Relaxed structures from a DFT study of CH3CH2OH adsorbed on Mo(110) precovered with 1.1 PhMe per nm²

They can include metastable forms and reference structures, such as a clean host or a free molecule. Learned potentials proposed many of the starting structures, and made any amorphous part.

A slab (C16H22Mo100O), relaxed in rev-vdW-DF2 with the first 50 atoms held:
139
Lattice="13.6343 0 0 -4.5448 12.8545 0 0 0 25" pbc="T T F"
Mo 0 0 6
Mo 2.727 0 6
Mo 5.454 0 6
Mo 8.181 0 6
Mo 10.907 0 6
Mo -0.909 2.571 6
Mo 1.818 2.571 6
Mo 4.545 2.571 6
Mo 7.272 2.571 6
Mo 9.998 2.571 6
Mo -1.818 5.142 6
Mo 0.909 5.142 6
Mo 3.636 5.142 6
Mo 6.363 5.142 6
Mo 9.089 5.142 6
Mo -2.727 7.713 6
Mo 0 7.713 6
Mo 2.727 7.713 6
Mo 5.454 7.713 6
Mo 8.181 7.713 6
Mo -3.636 10.284 6
Mo -0.909 10.284 6
Mo 1.818 10.284 6
Mo 4.545 10.284 6
Mo 7.272 10.284 6
Mo 0.909 1.286 8.226
Mo 3.636 1.286 8.226
Mo 6.363 1.286 8.226
Mo 9.089 1.286 8.226
Mo 11.816 1.286 8.226
Mo 0 3.856 8.226
Mo 2.727 3.856 8.226
Mo 5.454 3.856 8.226
Mo 8.181 3.856 8.226
Mo 10.907 3.856 8.226
Mo -0.909 6.427 8.226
Mo 1.818 6.427 8.226
Mo 4.545 6.427 8.226
Mo 7.272 6.427 8.226
Mo 9.999 6.427 8.226
Mo -1.818 8.998 8.226
Mo 0.909 8.998 8.226
Mo 3.636 8.998 8.226
Mo 6.363 8.998 8.226
Mo 9.089 8.998 8.226
Mo -2.727 11.569 8.226
Mo 0 11.569 8.226
Mo 2.727 11.569 8.226
Mo 5.454 11.569 8.226
Mo 8.181 11.569 8.226
Mo 13.618 0.003 10.446
Mo -0.907 2.568 10.434
Mo 0.908 5.142 10.432
Mo 6.368 5.137 10.444
Mo 9.083 5.148 10.444
Mo 2.726 7.718 10.437
Mo -3.632 10.285 10.444
Mo 1.838 10.283 10.449
Mo 4.548 10.293 10.447
Mo 6.356 12.847 10.447
Mo 0.905 12.853 10.444
Mo 2.709 0.011 10.458
Mo 1.814 2.592 10.456
Mo 4.552 2.565 10.45
Mo 7.272 2.571 10.451
Mo 10.006 2.568 10.466
Mo -1.811 5.143 10.476
Mo 3.628 5.14 10.476
Mo 0.005 7.691 10.457
Mo 5.443 7.715 10.466
Mo 8.18 7.713 10.451
Mo 10.9 7.719 10.451
Mo -0.89 10.271 10.457
Mo 7.263 10.29 10.476
Mo 3.644 12.849 10.476
Mo 3.671 1.268 12.587
Mo 6.362 1.291 12.608
Mo 9.071 1.298 12.583
Mo 2.756 3.814 12.58
Mo 5.465 3.85 12.607
Mo 8.178 3.854 12.605
Mo 10.853 3.909 12.607
Mo 4.593 6.374 12.608
Mo 7.273 6.425 12.609
Mo 9.983 6.434 12.607
Mo -0.939 6.467 12.582
Mo -1.857 9.018 12.585
Mo 6.381 8.97 12.566
Mo 9.084 8.991 12.617
Mo -2.714 11.555 12.586
Mo -0.007 11.584 12.582
Mo 2.704 11.579 12.582
Mo 8.222 11.558 12.568
Mo 0.935 1.264 12.738
Mo 11.839 1.305 12.66
Mo 0.002 3.839 12.659
Mo 1.818 6.438 12.658
Mo 0.882 9.022 12.736
Mo 3.613 8.987 12.679
Mo 5.442 11.591 12.665
C 12.08 3.087 14.607
C 3.341 7.167 14.614
C 13.075 0.827 14.817
C 11.905 1.659 14.844
C 0.902 2.835 14.796
C -0.25 3.698 14.841
C 2.039 6.551 14.841
C 0.881 7.406 14.773
C 2.331 9.42 14.831
C 0.797 1.376 14.913
H 11.204 3.722 14.874
H 4.217 6.534 14.884
C 3.509 8.597 14.856
C 0.977 8.866 14.909
O 5.899 11.5 14.944
H 1.861 3.255 15.133
H -0.08 6.98 15.101
H 6.355 10.64 15.077
H 2.422 10.457 15.18
H 8.418 12.643 15.156
H 10.985 1.296 15.302
H -0.186 4.67 15.333
H 1.974 5.575 15.325
H 4.414 8.945 15.359
H 2.826 1.002 15.589
H -1.061 9.225 15.563
H -0.017 10.662 15.608
H -2.765 12.421 15.593
C 1.799 0.652 15.785
C -0.037 9.573 15.78
H 4.58 12.78 15.812
C 5.048 11.821 16.08
H 4.248 11.068 16.162
H 1.576 0.818 16.857
H 0.171 9.387 16.852
H 6.652 12.668 17.268
C 5.862 11.909 17.354
H 6.33 10.941 17.593
H 5.209 12.181 18.196

A slab (C16H22Mo100O), relaxed in rev-vdW-DF2 with the first 50 atoms held:
139
Lattice="13.6343 0 0 -4.5448 12.8545 0 0 0 25" pbc="T T F"
Mo 0 0 6
Mo 2.727 0 6
Mo 5.454 0 6
Mo 8.181 0 6
Mo 10.907 0 6
Mo -0.909 2.571 6
Mo 1.818 2.571 6
Mo 4.545 2.571 6
Mo 7.272 2.571 6
Mo 9.998 2.571 6
Mo -1.818 5.142 6
Mo 0.909 5.142 6
Mo 3.636 5.142 6
Mo 6.363 5.142 6
Mo 9.089 5.142 6
Mo -2.727 7.713 6
Mo 0 7.713 6
Mo 2.727 7.713 6
Mo 5.454 7.713 6
Mo 8.181 7.713 6
Mo -3.636 10.284 6
Mo -0.909 10.284 6
Mo 1.818 10.284 6
Mo 4.545 10.284 6
Mo 7.272 10.284 6
Mo 0.909 1.286 8.226
Mo 3.636 1.286 8.226
Mo 6.363 1.286 8.226
Mo 9.089 1.286 8.226
Mo 11.816 1.286 8.226
Mo 0 3.856 8.226
Mo 2.727 3.856 8.226
Mo 5.454 3.856 8.226
Mo 8.181 3.856 8.226
Mo 10.907 3.856 8.226
Mo -0.909 6.427 8.226
Mo 1.818 6.427 8.226
Mo 4.545 6.427 8.226
Mo 7.272 6.427 8.226
Mo 9.999 6.427 8.226
Mo -1.818 8.998 8.226
Mo 0.909 8.998 8.226
Mo 3.636 8.998 8.226
Mo 6.363 8.998 8.226
Mo 9.089 8.998 8.226
Mo -2.727 11.569 8.226
Mo 0 11.569 8.226
Mo 2.727 11.569 8.226
Mo 5.454 11.569 8.226
Mo 8.181 11.569 8.226
Mo -0.908 2.568 10.436
Mo 0.908 5.14 10.432
Mo 6.365 5.137 10.444
Mo 9.089 5.148 10.448
Mo -2.729 7.717 10.449
Mo 2.729 7.717 10.439
Mo -3.63 10.288 10.446
Mo 4.551 10.294 10.447
Mo 6.357 12.842 10.448
Mo 0.902 12.851 10.444
Mo 2.705 0.013 10.459
Mo 8.174 0.004 10.47
Mo 13.614 0.003 10.451
Mo 1.811 2.591 10.456
Mo 4.549 2.565 10.451
Mo 7.272 2.573 10.452
Mo 10.004 2.566 10.468
Mo 3.626 5.142 10.477
Mo -1.821 5.15 10.48
Mo 0.007 7.692 10.458
Mo 5.446 7.719 10.465
Mo 8.194 7.703 10.458
Mo -0.89 10.27 10.459
Mo 1.837 10.282 10.451
Mo 7.274 10.28 10.466
Mo 3.666 1.268 12.585
Mo 6.36 1.292 12.612
Mo 9.066 1.283 12.588
Mo 2.756 3.819 12.584
Mo 8.16 3.839 12.597
Mo 5.46 3.852 12.609
Mo 10.849 3.88 12.589
Mo 4.594 6.383 12.613
Mo 7.255 6.415 12.579
Mo -0.935 6.476 12.571
Mo -1.838 9.03 12.58
Mo 6.383 8.995 12.586
Mo 9.091 9.005 12.584
Mo -2.718 11.557 12.584
Mo -0.01 11.588 12.584
Mo 2.706 11.578 12.585
Mo 5.455 11.569 12.576
Mo 8.199 11.561 12.59
Mo 0.931 1.263 12.745
Mo 11.828 1.29 12.685
Mo 0.001 3.84 12.653
Mo 1.818 6.445 12.659
Mo 10.002 6.427 12.711
Mo 0.889 9.022 12.741
Mo 3.625 8.993 12.683
C 12.056 3.063 14.621
C 3.381 7.208 14.618
C 13.081 0.819 14.834
C 0.884 2.845 14.796
C -0.279 3.694 14.836
C 2.079 6.587 14.843
C 0.921 7.442 14.794
C 2.37 9.46 14.837
C 0.797 1.385 14.919
C 11.901 1.637 14.87
H 11.176 3.688 14.886
H 4.258 6.576 14.885
C 3.545 8.636 14.866
C 1.016 8.903 14.917
H 9.057 5.663 15.005
O 9.831 6.276 14.985
H 1.837 3.278 15.135
H -0.036 7.014 15.128
H 2.474 10.496 15.184
H 8.439 12.636 15.18
H 10.989 1.257 15.333
H -0.225 4.669 15.326
H 2.018 5.613 15.332
H 4.459 9.009 15.331
H 8.762 7.992 15.527
H 2.835 1.041 15.584
H -1.019 9.274 15.568
H 0.029 10.704 15.61
H -2.737 12.446 15.6
C 1.814 0.678 15.788
H 10.519 7.995 15.831
C 0.006 9.616 15.787
C 9.607 7.386 15.904
H 1.595 0.846 16.861
H 0.213 9.435 16.86
H 8.441 6.266 17.347
C 9.357 6.874 17.306
H 10.2 6.265 17.663
H 9.226 7.724 17.992

A slab (C16H22Mo100O), relaxed in rev-vdW-DF2 with the first 50 atoms held:
139
Lattice="13.6343 0 0 -4.5448 12.8545 0 0 0 25" pbc="T T F"
Mo 0 0 6
Mo 2.727 0 6
Mo 5.454 0 6
Mo 8.181 0 6
Mo 10.907 0 6
Mo -0.909 2.571 6
Mo 1.818 2.571 6
Mo 4.545 2.571 6
Mo 7.272 2.571 6
Mo 9.998 2.571 6
Mo -1.818 5.142 6
Mo 0.909 5.142 6
Mo 3.636 5.142 6
Mo 6.363 5.142 6
Mo 9.089 5.142 6
Mo -2.727 7.713 6
Mo 0 7.713 6
Mo 2.727 7.713 6
Mo 5.454 7.713 6
Mo 8.181 7.713 6
Mo -3.636 10.284 6
Mo -0.909 10.284 6
Mo 1.818 10.284 6
Mo 4.545 10.284 6
Mo 7.272 10.284 6
Mo 0.909 1.286 8.226
Mo 3.636 1.286 8.226
Mo 6.363 1.286 8.226
Mo 9.089 1.286 8.226
Mo 11.816 1.286 8.226
Mo 0 3.856 8.226
Mo 2.727 3.856 8.226
Mo 5.454 3.856 8.226
Mo 8.181 3.856 8.226
Mo 10.907 3.856 8.226
Mo -0.909 6.427 8.226
Mo 1.818 6.427 8.226
Mo 4.545 6.427 8.226
Mo 7.272 6.427 8.226
Mo 9.999 6.427 8.226
Mo -1.818 8.998 8.226
Mo 0.909 8.998 8.226
Mo 3.636 8.998 8.226
Mo 6.363 8.998 8.226
Mo 9.089 8.998 8.226
Mo -2.727 11.569 8.226
Mo 0 11.569 8.226
Mo 2.727 11.569 8.226
Mo 5.454 11.569 8.226
Mo 8.181 11.569 8.226
Mo 13.616 0.003 10.45
Mo 4.548 2.561 10.45
Mo 12.724 2.568 10.439
Mo 0.909 5.144 10.434
Mo 6.365 5.133 10.437
Mo 9.09 5.142 10.437
Mo 2.726 7.719 10.441
Mo -3.625 10.286 10.444
Mo 4.556 10.289 10.45
Mo 6.353 12.846 10.441
Mo 0.904 12.85 10.446
Mo 2.705 0.009 10.46
Mo 8.172 0.004 10.468
Mo 1.811 2.593 10.457
Mo 7.274 2.569 10.453
Mo 10.005 2.567 10.468
Mo -1.809 5.142 10.475
Mo 3.628 5.145 10.478
Mo 0.002 7.692 10.457
Mo 5.444 7.717 10.476
Mo 8.179 7.718 10.459
Mo 10.896 7.724 10.454
Mo -0.887 10.271 10.459
Mo 1.839 10.281 10.451
Mo 7.28 10.274 10.478
Mo 3.67 1.265 12.586
Mo 6.359 1.288 12.613
Mo 9.072 1.289 12.593
Mo 2.757 3.819 12.584
Mo 5.458 3.843 12.605
Mo 8.181 3.835 12.611
Mo 10.855 3.908 12.614
Mo 4.596 6.377 12.613
Mo 7.266 6.362 12.551
Mo 9.971 6.413 12.609
Mo -0.945 6.47 12.582
Mo -1.869 9.014 12.586
Mo 6.363 9.042 12.63
Mo -2.714 11.557 12.583
Mo -0.009 11.584 12.584
Mo 2.705 11.58 12.587
Mo 5.458 11.581 12.57
Mo 8.215 11.594 12.552
Mo 0.937 1.27 12.743
Mo 11.829 1.297 12.683
Mo -0.001 3.845 12.659
Mo 1.814 6.451 12.661
Mo 0.886 9.023 12.742
Mo 3.634 8.992 12.69
Mo 9.096 8.964 12.656
C 12.094 3.112 14.616
C 3.38 7.217 14.616
O 7.729 8.854 14.611
C 13.101 0.862 14.841
C 0.92 2.873 14.783
C -0.238 3.729 14.841
C 2.077 6.596 14.843
C 0.92 7.451 14.799
H 7.872 7.892 14.811
C 2.367 9.471 14.823
C 0.822 1.414 14.918
C 11.925 1.685 14.864
H 11.217 3.747 14.883
H 4.257 6.584 14.884
C 3.545 8.646 14.866
C 1.014 8.911 14.916
H 1.88 3.3 15.114
H -0.036 7.024 15.137
H 2.469 10.508 15.17
H 8.456 12.683 15.194
H 11.012 1.319 15.34
H -0.174 4.705 15.327
H 2.02 5.623 15.336
H 4.448 9.018 15.354
H 7.398 10.665 15.481
H 2.857 1.067 15.587
H -1.019 9.263 15.582
H 0.013 10.71 15.601
H -2.715 12.475 15.605
C 1.834 0.707 15.791
C 0.004 9.623 15.788
C 7.718 9.674 15.837
H 9.836 10.064 15.779
H 6.934 9.267 16.494
C 9.08 9.697 16.49
H 9.38 8.695 16.832
H 1.616 0.879 16.864
H 0.223 9.454 16.86
H 9.06 10.367 17.364

A slab (C16H22Mo100O), relaxed in rev-vdW-DF2 with the first 50 atoms held:
139
Lattice="13.6343 0 0 -4.5448 12.8545 0 0 0 25" pbc="T T F"
Mo 0 0 6
Mo 2.727 0 6
Mo 5.454 0 6
Mo 8.181 0 6
Mo 10.907 0 6
Mo -0.909 2.571 6
Mo 1.818 2.571 6
Mo 4.545 2.571 6
Mo 7.272 2.571 6
Mo 9.998 2.571 6
Mo -1.818 5.142 6
Mo 0.909 5.142 6
Mo 3.636 5.142 6
Mo 6.363 5.142 6
Mo 9.089 5.142 6
Mo -2.727 7.713 6
Mo 0 7.713 6
Mo 2.727 7.713 6
Mo 5.454 7.713 6
Mo 8.181 7.713 6
Mo -3.636 10.284 6
Mo -0.909 10.284 6
Mo 1.818 10.284 6
Mo 4.545 10.284 6
Mo 7.272 10.284 6
Mo 0.909 1.286 8.226
Mo 3.636 1.286 8.226
Mo 6.363 1.286 8.226
Mo 9.089 1.286 8.226
Mo 11.816 1.286 8.226
Mo 0 3.856 8.226
Mo 2.727 3.856 8.226
Mo 5.454 3.856 8.226
Mo 8.181 3.856 8.226
Mo 10.907 3.856 8.226
Mo -0.909 6.427 8.226
Mo 1.818 6.427 8.226
Mo 4.545 6.427 8.226
Mo 7.272 6.427 8.226
Mo 9.999 6.427 8.226
Mo -1.818 8.998 8.226
Mo 0.909 8.998 8.226
Mo 3.636 8.998 8.226
Mo 6.363 8.998 8.226
Mo 9.089 8.998 8.226
Mo -2.727 11.569 8.226
Mo 0 11.569 8.226
Mo 2.727 11.569 8.226
Mo 5.454 11.569 8.226
Mo 8.181 11.569 8.226
Mo -0.906 2.567 10.436
Mo 0.909 5.141 10.431
Mo 6.365 5.138 10.443
Mo 9.087 5.145 10.443
Mo 2.729 7.718 10.439
Mo -3.629 10.288 10.447
Mo 1.836 10.282 10.45
Mo 4.551 10.294 10.447
Mo 6.358 12.842 10.448
Mo 0.903 12.853 10.445
Mo 2.705 0.014 10.458
Mo 8.174 0.004 10.472
Mo 13.616 0.003 10.45
Mo 1.811 2.592 10.457
Mo 4.55 2.566 10.452
Mo 7.274 2.575 10.456
Mo 10.005 2.565 10.465
Mo 3.626 5.143 10.477
Mo -1.82 5.151 10.479
Mo 0.006 7.693 10.46
Mo 5.446 7.72 10.466
Mo 8.193 7.702 10.457
Mo 10.901 7.713 10.456
Mo -0.89 10.271 10.456
Mo 7.275 10.28 10.465
Mo 3.668 1.27 12.585
Mo 6.359 1.29 12.615
Mo 9.067 1.282 12.585
Mo 2.756 3.82 12.585
Mo 8.163 3.839 12.594
Mo 5.459 3.852 12.605
Mo 10.852 3.889 12.584
Mo 4.597 6.384 12.612
Mo 7.268 6.426 12.579
Mo -0.929 6.475 12.571
Mo -1.843 9.03 12.589
Mo 6.387 9.001 12.585
Mo 9.097 9.019 12.582
Mo -2.719 11.558 12.587
Mo -0.011 11.586 12.582
Mo 2.706 11.58 12.585
Mo 5.455 11.569 12.576
Mo 8.201 11.565 12.592
Mo 0.931 1.265 12.747
Mo 11.829 1.29 12.682
Mo 0.001 3.84 12.655
Mo 1.819 6.446 12.66
Mo 9.994 6.414 12.714
Mo 0.886 9.021 12.743
Mo 3.625 8.994 12.682
C 12.064 3.079 14.615
C 3.388 7.216 14.615
C 13.078 0.829 14.835
C 0.889 2.848 14.798
C -0.269 3.702 14.838
C 2.087 6.593 14.843
C 0.928 7.446 14.801
C 2.374 9.466 14.833
C 0.796 1.389 14.922
C 11.9 1.652 14.865
H 11.187 3.709 14.875
H 4.267 6.584 14.88
C 3.551 8.643 14.865
C 1.022 8.906 14.919
O 10.051 6.631 15.008
H 10.275 7.592 14.958
H 1.845 3.277 15.136
H -0.027 7.017 15.139
H 2.477 10.503 15.179
H 8.43 12.647 15.185
H 10.987 1.278 15.332
H -0.212 4.677 15.327
H 2.029 5.618 15.332
H 4.464 9.018 15.33
H 7.997 6.725 15.41
H 8.755 4.324 15.473
H 2.832 1.037 15.586
H -1.012 9.269 15.583
H 0.027 10.707 15.606
H -2.745 12.445 15.603
C 1.809 0.678 15.79
C 0.013 9.62 15.791
C 8.93 6.428 15.927
C 8.895 4.981 16.349
H 9.083 7.099 16.787
H 1.592 0.846 16.863
H 9.824 4.692 16.863
H 0.23 9.448 16.864
H 8.048 4.814 17.031
